DFT results

| formula | symmetry | theory | result |
|---|---|---|---|
| Mg3TeSe2 | Cc, No. 9 | hybrid DFT (HSE06) | theoretical electronic band gap 3.25 eV |
| CaZn2O3 | Immm, No. 71 | r2SCAN+rVV10 | volume 11.4 A^3/atom |